| Crystal | Space group | System | Functional | Remark | Result |
|---|---|---|---|---|---|
| initially bare Ru(0001), after adsorbing 5.3 S per nm² | - | 0.76 nm² cell | r2SCAN+rVV10 | from a provisional projection | baseline mean ICOHP per surviving Ru–Ru back bond, prior to modification, surface Ru that goes on to bond 1 added S -1.57 eV; average back-bond ICOHP to Ru after surface modification (unbroken bonds, surface Ru with 1 added S) -1.46 eV |
| dissociative ionization of gaseous LaO(OH) into La(OH) + O⁺ + 2 e⁻ by electron impact | - | - | CCSD(T)//ωB97X-D3(BJ) | not checked against measurements | thermochemical onset at 0 K 20.63 eV |
| H/a-InGaZnO4 (15.5 atoms nm⁻² adsorbed on the clean surface) | - | reaction H(g) → H(surface), 1.16 nm² cell | rev-vdW-DF2//r2SCAN+rVV10 | not checked against measurements; a rebuilt layer, which a real surface needn't reach; electrons probably enter the slab's conduction band, so it's sensitive to the cell and method; one patch of a glass that a learned potential made | cumulative average reaction energy up to this coverage, starting from zero -2.73 eV |
| amorphous oxide of In and Ga in the atomic ratio 1:2 | - | O atom (bonded to 2 In and 2 Ga at 1.96 to 2.18 Å), defect-free, quenched sample 1 | DFT (r2SCAN) | such values missed their lab check; a learned potential made the glass | C_Q(¹⁷O) -3.30 MHz; quadrupolar asymmetry parameter η_Q 0.57 |
| interstitial H in amorphous In-Ga-Zn oxide (In:Ga:Zn = 2:2:1) | - | Fermi level at the conduction band minimum, against ½H2 | HISS | a learned potential made the glass; not checked against measurements | σ_Ef at the most stable site, over samples, q = +1 0.20 eV; σ(E_f) across samples (lowest-energy site, q = -1, only the hydride for q = -1) 0.30 eV |
| hexagonal La2O3 | P-3m1 | Cr on La's site, in its lowest form at each charge | DD-r2SCAN | the supercell may bias an open shell's anisotropy; not checked against measurements | lowest principal value of the force dipole tensor at defect charge q = +1, Fermi level at the top of the valence band (positive when it dilates the crystal) -8.9 eV; intermediate principal value of the force dipole tensor (elastic dipole, positive for dilation of the crystal) in the +1 charge state, E_F at the valence band top -8.9 eV; largest principal elastic dipole component, q = +1, Fermi level referenced to and set at the VBM (positive sign for lattice dilation) 3.0 eV |
| α-cristobalite SiO2(101) surface with 4.9 single silanol groups/nm² | - | reaction O-SiHCl2* + H → O-SiCl2* + H2 (hydrogen abstraction by a radical; following O-H* + SiHCl3 → O-SiHCl2* + HCl; the grafted Si is bonded to one O of the surface), 1.63 nm² cell | r2SCAN+rVV10 | not checked against measurements; no other adsorption site was searched | energy of adsorption of the unreacted species (exothermic taken as negative) -0.02 eV |
| polar orthorhombic (Pca21) Hf0.5Zr0.5O2 with Ti on 6.25% of the cation sites | - | (111) film at -2% biaxial strain, one quasi-random Hf15Zr15Ti2O64 cell, uniform polarization reversal with the polar and spacer layers swapping roles | DFT (r2SCAN) | the same calculation in r2SCAN+rVV10 missed its lab check; real films switch at far lower fields | intrinsic coercive field from max. dE/dP along the path, forward switching 9.3 MV/cm; backward-switching intrinsic E_c, from the steepest gradient of the energy–polarization path 8.8 MV/cm |
| substitutional Ru on the W site in freestanding 2H-WSe2 monolayer | - | - | rev-vdW-DF2 | such values missed their lab check | ε(+/2+) − E_v -0.34 eV; E_c − ε(+/2+) 1.94 eV; vacuum-referenced (+2/+1) charge transition level -5.65 eV; ε(0/+) − E_v 0.42 eV; donor ionization energy (0/+) 1.18 eV; vacuum-referenced (+1/0) charge transition level -4.90 eV |
| anatase titanium dioxide | I41/amd, No. 141 | Na_Ti center | r2SCAN with HSE06 band edges | a charge may not be stable; the host's gap is unsure; the carriers probably lie mostly on the host's atoms | ε(2+/3+) − E_v 0.77 eV; E_c − ε(2+/3+) 2.86 eV; ε(+/2+) − E_v 0.95 eV; E_c − ε(+/2+) 2.68 eV; ε(0/+) − E_v 1.06 eV; donor ionization energy (0/+) 2.57 eV |
| 4H-silicon carbide | - | Cl_C–F_i complex, 4H polytype, charge +2, on the C site with 4 Si at 1.89 Å | DFT (r2SCAN) | such values missed their lab check; the frozen core may make Si's shifts 10 to 20% too large | initial-state Si 2p BE shift vs. the perfect crystal (avg. of 2 atoms, 1.9 Å from defect center) 1.86 eV; initial-state Si 2p core-level binding-energy shift relative to the perfect crystal (single atom 2.8 Å from the defect center, lower value of the 2 inequivalent sites at that distance) 1.06 eV; initial-state chemical shift of the silicon 2p binding energy, referenced to the perfect lattice, for the atom with the higher value of 2 distinct kinds lying 2.8 Å from the centre of the defect 1.61 eV; Si 2p E_B(defective) − E_B(pristine) in the initial-state picture for an atom 2.9 Å from the defect centre 1.69 eV; Si 2p E_B(defective) − E_B(pristine) in the initial-state picture for an atom 3.0 Å from the defect centre 0.81 eV; Si 2p E_B(defective) − E_B(pristine) in the initial-state picture for an atom 3.8 Å from the defect centre 0.63 eV |
| dissociation of adsorbed W(CO)2 into adsorbed W(CO) and CO on the Si-terminated (112) surface of tetragonal WSi2 | - | - | rev-vdW-DF2 | - | W–C distance in the transition state, breaking bond 2.56 Å; ν‡ (magnitude of the imaginary frequency, fixed slab) 45 cm⁻¹; q_Bader(ads) at the TS -0.56 e; ΔZPE‡ (forward) -0.02 eV |
| OH-terminated m-HfO2(-111) (terminal OH: 2.3 nm⁻², bridging OH: 2.3 nm⁻²) | - | surface O atom (bonded to 2 Hf, and to Ru of the adsorbate; 0.7 Å below the adsorbate-free surface's top heavy atom) beside the adsorbed product of the step O-H* + Ru(EtCp)2 → O-Ru(EtCp)* + EtCpH, coverage 0.76 per nm² | HSE06 ΔSCF on r2SCAN+rVV10 geometries | its lab check passed, but had no case like this; the product may have lower forms | O 1s binding energy (referenced to the vacuum level of the adsorbate-free surface, calibrated to one measured line) 534.76 eV; O 1s binding energy shift relative to the substrate peak -0.44 eV |
| intermediate of the gas-phase oxidative addition Ir(MeCp) + CH4 → IrH(MeCp)(CH3) | - | triplet, with both the old and the new bonds | ωB97M-V//ωB97X-D3(BJ) | not checked against measurements; strong spin-orbit coupling is left out | ΔH(298 K) relative to separated reactants -74.9 kJ/mol |
| dissociation of TiCl2Br2 into TiCl2Br and Br in the gas phase | - | - | CCSD(T)//ωB97X-D3(BJ) | not checked against measurements; some of this molecule's thresholds have a large triples correction | bond cleavage energy at 0 K 3.31 eV |
| stack of pseudomorphic Si on Si0.75Ge0.25(001) | - | interface 2 | TASK | not checked against measurements | conduction band offset (CBM of Si less that of Si0.75Ge0.25) -0.22 eV |
| free-standing (100) film of 4 cation layers cut from body-centred tetragonal (P42/mnm) ZnO | - | indexed on a 5.5 × 5.5 × 3.3 Å cell, bare | HSE06 on r2SCAN+rVV10 geometries | this method missed its lab check; the k-mesh can miss a band edge | IE from the bulk valence band edge (two-face mean) 6.88 eV |
| interstitial H near the interface of Al2O3 on Si(001) | - | 6.4 Å into the amorphous Al2O3 from interface 2, the lower (001) face of Si against Al2O3, bonded to 1 O at charge +1, bonded to 2 Al at charge -1 | TASK | one site in one model; shallow levels aren't counted | charge state of lowest formation energy with E_F at the silicon valence band edge 1 e; stable charge state with the Fermi level at the conduction band minimum of Si -1 e |
| transition state for conversion of NbF5 and CH3OH into Nb(CH3O)F4 and HF by homogeneous vapor-phase protonolysis | - | singlet path | ωB97X-D3(BJ) | - | breaking niobium–fluorine bond distance 2.21 Å; MBO of the breaking Nb–F bond 0.40; breaking hydrogen–oxygen bond distance 1.31 Å; MBO of the breaking H–O bond 0.34; Nb···O separation in the nascent bond 2.01 Å; MBO(Nb···O) for the bond being formed 0.70 |
| HF2⁻ attack on the germanium model cluster GeH(GeH3)2-H in water with cleavage of the Ge–H bond | - | 1 further explicit water, etchant at 1 mol/L, direct path with no adduct | r2SCAN-D4/SMD//B3LYP-D4 | this method missed its lab check; with so few waters the separated reactants lie too high, so the etchant seems too reactive; ωB97M-V's barriers for Ge and SiGe are far above those from measured etch rates | ΔG‡ at 25 °C (maximum rise in G from the reactants or any prior minimum) 120.9 kJ/mol; log10(k_Eyring/s⁻¹) per bond at 25 °C with 1 mol/L etchant -8.4 |
| sublimation 1/2 Ga2(hmds)2(C7H17N2)2H2(s) → GaC13H36N3Si2(g) (C7H17N2 has SMILES CN(C)CC(C)(C)C[NH-]) | - | molecular crystal, space group P21/c, 2 formula units per primitive cell | PBE0-D4//rev-vdW-DF2 | the same calculation in rev-vdW-DF2 missed its lab check on differences between like compounds | electronic sublimation energy (no vibrational corrections) 149.2 kJ/mol; sublimation enthalpy at 298 K, estimated as the static lattice energy magnitude minus 2RT 144.2 kJ/mol |
| bare AlN (10-10) substrate | - | W atom (in F4W; bonded to 4 F, and to 2 N of the surface) of reacted WF6 (split into F4W (on Al and N) and 2 × F (on Al)), coverage 1.08 per nm² | r2SCAN on r2SCAN+rVV10 geometries | other products may be lower; less sure, as electrons probably drifted into a level that the hole pulls down | Bader charge of W with the core hole (hole charge included) 2.61 e; gain in QTAIM electron population of the adsorbate due to the core hole (exaggerates the charge transfer) 0.85 |
| alpha-silicon nitride | P31c, No. 159 | Pt_i center | G₀W₀@r2SCAN + r2SCAN relaxation energies | a lower state may be missing; spin-orbit coupling matters here, and is left out; less sure for a partly filled d or f shell; a charge may not be stable; an unsure finite-size correction; the carriers may be the host's own; the host's gap may be too narrow; not converged with the cell's size; not checked against measurements | ε(4-/2-) − E_v 6.45 eV |
| dissociative electron attachment to gas-phase PHCl2 yielding H⁻ and PCl2 | - | - | B2GP-PLYP-D3(BJ)//ωB97X-D3(BJ) | not checked against measurements | thermochemical onset at 0 K 2.44 eV |
| Cu(111) (clean surface) | - | reaction Ru(EtCp)2 → C14H17Ru* + H* (by C-H scission; Ru(EtCp)2 = bis(ethylcyclopentadienyl)ruthenium) at a full inhibitor layer of butanethiol (bound by BuSH → C4H9S* + ½ H2; 6.1 per nm²), less one molecule per cell,, 1.48 nm² cell | optB88-vdW//r2SCAN+rVV10 | not checked against measurements; an unconfirmed saddle | transition-state energy referenced to the reactants at infinite separation 1.60 eV; surface reaction barrier starting from the adsorbed state 2.63 eV; ΔE_TS = E_TS(with inhibitor) − E_TS(without inhibitor), best site on each surface 1.43 eV |
| the gas-phase dissociative electron attachment e⁻ + Sb(NH2)2 → Sb(NH2)⁻ + NH2 | - | - | B2GP-PLYP-D3(BJ)//ωB97X-D3(BJ) | not checked against measurements | thermochemical onset at 0 K 1.68 eV |
| iridium | - | - | DFT (r2SCAN) | not checked against measurements | Fermi surface area (both spin channels included) 81.9 Å⁻²; average carrier speed at the Fermi level 8.87 ×10⁵ m/s; N(E_F) 0.862 states/(eV atom) |
| tantalum | Im-3m, No. 229 | in uniaxial strain normal to (110), lateral lattice held | DFT (r2SCAN) | past the first instability in r2SCAN | true stress in tension at 27% strain 35.8 GPa; true stress in tension at 30% strain 36.3 GPa; true stress in tension at 33% strain 36.4 GPa; true stress in tension at 36% strain 36.1 GPa; true stress in tension at 39% strain 35.5 GPa |
| noncentrosymmetric orthorhombic Pca2₁ polymorph of Hf0.25Zr0.75O2 | - | stress-free, one quasi-random Zr24Hf8O64 cell, single domain, axis 1 the long one and 3 along the polarization as counted from fluorite | r2SCAN+rVV10 | not checked against measurements | stiffness coefficient C44 91 GPa; stiffness coefficient C55 93 GPa; stiffness coefficient C66 131 GPa |
| OH/H-terminated Si(100)-(2×1), one OH and one H per dimer with the OH all on one side of the row, with 2.5 OH per nm² replaced by Cl | - | removal of one surface atom as SiCl2(g), 1.18 nm² cell | HSE06//r2SCAN+rVV10 | not checked against measurements; an upper bound | energy required for removal at the least strongly held site found, any ligands being taken from the surface 5.35 eV |
| ordered Ge0.25Si0.75 | P-4m2, No. 115 | Mn_Si center, an ordered alloy, on the 2g site with 2 Si + 2 Ge neighbours at a mean 2.38 Å, in the growth that favours it most, with chemical potentials relative to the elements of -0.83 eV for Mn and 0 eV for Si | r2SCAN with HSE06 band edges | not checked against measurements | formation energy in the +1 charge state with the Fermi level at the valence band maximum 2.34 eV; formation energy in the 0 charge state with the Fermi level at the valence band maximum 2.60 eV; formation energy in the -1 charge state with the Fermi level at the valence band maximum 3.20 eV; midgap formation energy 2.60 eV |
| GaAs(001)-β2(2×4), clean | - | reaction H2O(g) → OH* + H* (dissociative adsorption) at the two atoms of one dimer (bare As and bare As), the dimer is a top one, 2.55 nm² cell | RPBE//r2SCAN+rVV10 | r2SCAN+rVV10 missed its lab check on barriers | barrier height referenced to the adsorbed state 2.52 eV; apparent barrier referenced to separated reactants 2.23 eV; reverse barrier 0.78 eV |